Ta5W4Ru (P4/mmm) by DFT (PBEsol) -> density of states N(E) averaged over approximately EF ± 0.2 eV 0.495 states/eV per atom, modulus of rigidity (Hill average) 97.72 GPa, polycrystalline Young's modulus (Hill) 261.3 GPa, C11 418.6 GPa, C12 198.6 GPa, C13 185.4 GPa
tetragonal TiIn3(100) (I4/mmm, no. 139), 8.3 Å film by hybrid DFT (HSE06) -> density of states N(E) averaged over approximately EF ± 0.2 eV 0.700 states/eV per atom
Ta3C2 (R-3c), (10-11) surface, 9.0 Å film by DFT (PBEsol) -> density of states N(E) averaged over approximately EF ± 0.2 eV 0.540 states/eV per atom
tetragonal SrIr2SnSb(100) (P4/nmm, no. 129), 4.4 Å film by r2SCAN+SOC -> density of states N(E) averaged over approximately EF ± 0.2 eV 0.611 states/eV per atom
tetragonal Sc5ZrRh4(110) (P4/mmm, no. 123), 6.8 Å film by hybrid DFT (HSE06) (remark: doubtful) -> density of states N(E) averaged over approximately EF ± 0.2 eV 0.584 states/eV per atom
hexagonal La3Rh2PtSn3(10-10) (P-62m, no. 189), 12.9 Å film by DFT (PBEsol) -> density of states N(E) averaged over approximately EF ± 0.2 eV 0.607 states/eV per atom
cubic TaRhCoZn (F-43m, no. 216) by WC -> density of states N(E) averaged over approximately EF ± 0.2 eV 0.715 states/eV per atom, mean magnitude of the group velocity on the Fermi surface 2.666 10⁵ m/s, spin polarization near the Fermi level 22.98 %, largest local spin magnetic moment μ_spin 0.522 μB
tetragonal NbRh(101) (P4/mmm, no. 123), 4.6 Å film by TM (remark: doubtful: the cells may differ in a second way, such as a distortion that only some of them made, so their differences needn't come from the stated change) -> density of states N(E) averaged over approximately EF ± 0.2 eV 1.300 states/eV per atom
NiAs-type NbS(10-10) (P6_3/mmc, no. 194), 14.1 Å film by DFT-LDA -> density of states N(E) averaged over approximately EF ± 0.2 eV 0.667 states/eV per atom
trigonal TaW4Mo(10-10) (P-3m1, no. 164), 11.7 Å film by MS0 -> density of states N(E) averaged over approximately EF ± 0.2 eV 0.648 states/eV per atom
rhombohedral Hf2CSe(11-20) (R3m, no. 160), 10.1 Å film by HSE03 -> density of states N(E) averaged over approximately EF ± 0.2 eV 0.270 states/eV per atom
Y5P4S, (100)-oriented film, about 9 Å thick ({310} on the underlying cubic axes), with In for the outermost Y by hybrid DFT (HSE06) -> density of states N(E) averaged over approximately EF ± 0.2 eV 0.197 states/eV per atom